First-principles data

| Crystal | Method | Remark | Nearest-neighbor Ga distance at the saddle point of the minimum-barrier hop [Å] | Height above the topmost atom of the clean surface at the saddle point of the lowest-barrier hop [Å] | Bader charge at the saddle point of the lowest-barrier hop [e] | Magnitude of the adatom's Hirshfeld magnetic moment (spin only) at the easiest hop's transition state [Bohr magnetons] |
|---|---|---|---|---|---|---|
| a single O adatom on bare GaN(10-10) | r²SCAN+rVV10 | the program warned about an electronic state | 1.81 | 1.66 | -0.71 | 0.77 |